DFT results

LiVF3 in Cmc21
functional: r²SCAN+U
net magnetic moment μ: 0.00 μB per atom